Simulation summary

C1 Ge2 Si5 (P3m1), pressure: 12 GPa
functional: GFN1-xTB (tight binding)
calculated energy band gap: 0.00 eV

H4Pb2CuO4Cl2 (P4mm)
functional: hybrid DFT (HSE06)
calculated energy band gap: 3.36 eV

Ag1 Al1 Cu1 Ni1 (Pmmm)
functional: hybrid DFT (HSE06)
calculated energy band gap: 0.00 eV

cinnabar-type HgSe (P3221), at 1 GPa
functional: GW (G0W0 from PBE)
calculated energy band gap: 1.22 eV
lab value: HgSe (F-43m) at ambient pressure: band gap 0.0 eV (zero-gap material)

Ni3Ti-type TiPt₃, (0001) in-plane biaxial strain of -2%
functional: DFT (r2SCAN)
calculated energy band gap: 0.00 eV

Al1 Cl4 Ga3 S4 (Cm)
functional: r²SCAN+D3(BJ)
calculated energy band gap: 3.82 eV

Cd2 Pb3 S3 Se2 (R3̄m)
functional: WC
calculated energy band gap: 0.62 eV

Bi1 Ca1 O6 P1 (P312)
functional: hybrid DFT (HSE06)
calculated energy band gap: 3.31 eV

CH₃SiNO (Pnma), (001) in-plane biaxial strain of +2%
functional: DFT-LDA
calculated energy band gap: 5.42 eV

MnP-type molybdenum monoarsenide (Pnma), uniaxial strain ε = -0.75% along [010]
functional: r²SCAN+rVV10
calculated energy band gap: 0.00 eV

Co2 Fe1 Ni2 (R3m), (0001) in-plane biaxial strain of -1.5%
functional: HSEsol
calculated energy band gap: 0.00 eV

S1 Se1 Sr1 Zn1 (R3m)
functional: LDA+U
calculated energy band gap: 1.54 eV